{"compound": "Ba2SrPd4Bi3", "space_group": "P-4m2", "method": "r2SCAN+rVV10", "shortest Pd–Bi bond length [Å]": 2.71, "shortest Sr–Pd bond length [Å]": 2.92, "shortest Ba–Pd bond length [Å]": 3.53}